Calculated properties

Fm-3m PbF2(111) on Fd-3m Si(111) by r²SCAN+rVV10 => shortest distance across 1.67 Å
fcc Cu(111)/rhombohedral Te4O9(0001) interface by r²SCAN+rVV10 (remark: this method failed a lab check: work of separation) => work of separation 0.899 J/m²
film of tetragonal AlInP2(100) [zincblende (110)] on hexagonal MoSe2(0001), coincidence cell 2 by r²SCAN+rVV10 with HSE06 band edges => valence offset (film less substrate) -0.341 eV, conduction offset (film less substrate) 0.445 eV
fcc Au(100)/monoclinic Y2SiO5(10-1) interface by r²SCAN+rVV10 (remark: this method failed a lab check: work of separation) => work of separation 0.734 J/m²
fcc Ag(100) contact on rhombohedral NaHoS2(10-14) by r²SCAN+rVV10 with HSE06 band edges (remark: this method failed a lab check: a barrier's change between two metals on one substrate; 4f levels left out) => electron barrier 0.743 eV, hole barrier 2.37 eV
Pmn21 Ag3PS4(110) on Pmc21 ScAlN2(010) [wurtzite (10-10)] by r²SCAN+rVV10 => work of separation 1.32 J/m², shortest distance across 2.16 Å, interface dipole 1.21 eV
Mo on amorphous ZrO2 by r²SCAN with HSE06 band edges (remark: a learned potential made the glass; doubtful) => hole barrier 3.84 eV
F-43m BeSe(110) on Ia-3 Tm2O3(110) by r²SCAN+rVV10 with HSE06 band edges (remark: 4f levels left out) => valence offset (film less substrate) 2.58 eV, conduction offset (film less substrate) 0.271 eV
Fm-3m Cu(100) on C2221 Y3TaO7(010) by r²SCAN+rVV10 (remark: this method failed a lab check: work of separation) => work of separation 0.968 J/m²
LaGe/SiGe(110) interface by r2SCAN meta-GGA => interface energy 0.565 J/m²
film of cubic CeO2(110) on cubic GaAs(110) by r²SCAN+rVV10 with HSE06 band edges => valence offset (film less substrate) -2.63 eV, conduction offset (film less substrate) -0.462 eV
tetragonal Ni2B(110)/tetragonal Ba2OTe(001) interface by r²SCAN+rVV10 => shortest distance across 2.64 Å, interface dipole 2.62 eV
cubic GaN(100)/cubic MgSe2(100) interface by r²SCAN+rVV10 => work of separation 2.63 J/m², shortest distance across 2.08 Å, interface dipole 1.51 eV
film of cubic SrTiO3(100) on cubic ScNiSb(100) by r²SCAN+rVV10 with HSE06 band edges => valence offset (film less substrate) -3.29 eV, conduction offset (film less substrate) -0.312 eV
Pnma YCrO3(100) on F-43m ZnS(110) by r²SCAN+rVV10 with HSE06 band edges => valence offset (film less substrate) -0.707 eV, conduction offset (film less substrate) 0.322 eV
fcc Pt(110)/cubic Li2S(111) interface by r²SCAN+rVV10 => shortest distance across 2.40 Å, interface dipole 2.77 eV